B2 C1 Ni2 Y1 (I4/mmm, #139), under biaxial strain of +2.4% in the (100) plane by r2SCAN+rVV10 → density of states within about 0.2 eV of the Fermi level 0.515 states/eV per atom
Nb3W5 (I-4m2) by r²SCAN → density of states within about 0.2 eV of the Fermi level 0.429 states/eV per atom
strontium copper germanide Sr2Cu3Ge (R-3m, #166) by PBEsol+SOC → density of states within about 0.2 eV of the Fermi level 0.462 states/eV per atom
SrMgAg5 intermetallic (I-4m2, #119), uniaxial [001] strain of +1.5% by HSE → density of states within about 0.2 eV of the Fermi level 0.376 states/eV per atom, energy relative to the unstrained cell 1.176 meV/atom, uniaxial stress, positive in tension 1.078 GPa
ordered Ti0.5Zr0.5WN2 (Amm2, #38) by GGA-PBEsol → density of states within about 0.2 eV of the Fermi level 0.179 states/eV per atom, shear modulus (Hill average) 226.1 GPa, Young's modulus (Hill average) 551.8 GPa, Poisson's ratio (Hill average) 0.220, longitudinal speed of sound in a polycrystal 7.459 km/s, transverse speed of sound in a polycrystal 4.467 km/s
HfRuNiAl intermetallic (F-43m, #216) by r2SCAN+SOC → density of states within about 0.2 eV of the Fermi level 0.625 states/eV per atom
LaIrZn intermetallic (P-6m2, #187) by HSE → density of states within about 0.2 eV of the Fermi level 0.398 states/eV per atom, mean Fermi velocity 5.012 10⁵ m/s, elastic constant C11 124.9 GPa, elastic constant C12 147.5 GPa, elastic constant C13 61.77 GPa, elastic constant C33 109.7 GPa
Ba3La (Pmm2) by mBEEF → density of states within about 0.2 eV of the Fermi level 1.753 states/eV per atom
Ta2WNbP4 (P-6m2) by r²SCAN → density of states within about 0.2 eV of the Fermi level 0.304 states/eV per atom
calcium zinc germanide CaZnGe (P63/mmc, #194), in the CaZnSi lattice by GGA-PBEsol → density of states within about 0.2 eV of the Fermi level 0.245 states/eV per atom, Drude plasma energy (mean over directions) 1.811 eV, Drude plasma energy (in the basal plane) 1.946 eV, Drude plasma energy (along c) 1.505 eV, resistivity times mean free path, ρλ (mean over directions) 68.34 10⁻¹⁶ Ω m², resistivity times mean free path, ρλ (in the basal plane) 73.48 10⁻¹⁶ Ω m²
9R Cu by r²SCAN → density of states within about 0.2 eV of the Fermi level 0.288 states/eV per atom, mean Fermi velocity 10.73 10⁵ m/s, shear modulus (Hill average) 57.68 GPa, Young's modulus (Hill average) 154.7 GPa, energy relative to the fcc structure 6.35 meV/atom, Poisson's ratio (Hill average) 0.341 [lab value: Cu (Fm-3m): shear modulus = 46 GPa (99.90% pure), Young's modulus = 117 GPa (bulk material); Cu (fcc, Fm-3m): Poisson's ratio = 0.33 (polycrystal)]
Zr2TiAl intermetallic (Fm-3m, #225) by PBEsol+SOC → density of states within about 0.2 eV of the Fermi level 1.278 states/eV per atom, largest spin moment on one atom 0.895 μB, largest orbital moment on one atom, in size 0.013 μB
NbZn2Mg intermetallic (P4/mmm, #123) by GGA-PBEsol → density of states within about 0.2 eV of the Fermi level 0.454 states/eV per atom, mean Fermi velocity 4.445 10⁵ m/s, shear modulus (Hill average) 67.35 GPa, Young's modulus (Hill average) 168.0 GPa, elastic constant C11 178.2 GPa, elastic constant C12 58.60 GPa
yttrium nickel boride Y2Ni6B (Fm-3m, #225) by GGA-PBEsol → density of states within about 0.2 eV of the Fermi level 0.688 states/eV per atom
yttrium rhodium nickel boride YRh2NiB (P4/mmm, #123) by LDA → density of states within about 0.2 eV of the Fermi level 0.066 states/eV per atom
Pt1 S2 Se2 W1 (C2/m, #12) by LDA → density of states within about 0.2 eV of the Fermi level 0.454 states/eV per atom
LiRh2In intermetallic (Fm-3m, #225) by r²SCAN → density of states within about 0.2 eV of the Fermi level 0.634 states/eV per atom, mean Fermi velocity 5.704 10⁵ m/s
Mn2CoIn intermetallic (F-43m, #216) by HISS (remark: not the ground state) → density of states within about 0.2 eV of the Fermi level 0.419 states/eV per atom, spin polarisation near the Fermi level -59.90 %, largest spin moment on one atom 4.557 μB
PdMgSn intermetallic (F-43m, #216) by HSE → density of states within about 0.2 eV of the Fermi level 0.369 states/eV per atom, mean Fermi velocity 11.60 10⁵ m/s, shear modulus (Hill average) 28.43 GPa, Young's modulus (Hill average) 76.65 GPa, elastic constant C11 122.2 GPa, elastic constant C12 64.80 GPa
Ge1 Si2 Ti2 V1 (Cmmm, #65) by vdW-DF-cx → density of states within about 0.2 eV of the Fermi level 0.619 states/eV per atom
NbPt2 intermetallic (Immm, #71), (001) in-plane biaxial strain of +1.6%, no out-of-plane cell relaxation by r²SCAN → density of states within about 0.2 eV of the Fermi level 0.568 states/eV per atom, mean Fermi velocity 6.066 10⁵ m/s, energy relative to the unstrained cell 15.04 meV/atom, mean in-plane stress, positive in tension 9.027 GPa
tantalum tungsten titanium carbide TaWTi2C4 (P3m1, #156), in the TaWMo2C4 lattice by BLYP → density of states within about 0.2 eV of the Fermi level 0.566 states/eV per atom
Mg4IrRhGe2 (P-6m2) by r²SCAN → density of states within about 0.2 eV of the Fermi level 0.282 states/eV per atom
Mn5Fe intermetallic (P-62m, #189) by LAK → density of states within about 0.2 eV of the Fermi level 1.178 states/eV per atom
TiTa2Al2 intermetallic (P4/mbm, #127) by AM05 → density of states within about 0.2 eV of the Fermi level 0.671 states/eV per atom
niobium tin sulfide Nb2SnS6 (P-3m1, #164) by rVV10 → density of states within about 0.2 eV of the Fermi level 0.520 states/eV per atom, shear modulus (Hill average) 26.53 GPa, Young's modulus (Hill average) 66.18 GPa, elastic constant C11 138.2 GPa, elastic constant C12 34.70 GPa, elastic constant C13 14.99 GPa
YNi4Ga intermetallic (Cmmm, #65) by MS1 → density of states within about 0.2 eV of the Fermi level 0.566 states/eV per atom
zirconium molybdenum palladium silicide Zr3MoPd2Si3 (Amm2, #38) by r2SCAN+D3(BJ) → density of states within about 0.2 eV of the Fermi level 0.451 states/eV per atom
LaNiRuSn2 (I-4m2) by HSE → density of states within about 0.2 eV of the Fermi level 0.361 states/eV per atom, shear modulus (Hill average) 49.40 GPa, Young's modulus (Hill average) 128.0 GPa, elastic constant C11 155.2 GPa, elastic constant C12 80.25 GPa, elastic constant C13 79.80 GPa
ordered CGe0.5Si3.5 (Imm2, #44) by r²SCAN → density of states within about 0.2 eV of the Fermi level 0.046 states/eV per atom
gold zinc germanide AuZnGe (F-43m, #216) by r2SCAN+SOC → density of states within about 0.2 eV of the Fermi level 0.278 states/eV per atom, mean Fermi velocity 10.67 10⁵ m/s
zirconium selenide ZrSe (P63/mmc, #194) by optB88-vdW → density of states within about 0.2 eV of the Fermi level 0.406 states/eV per atom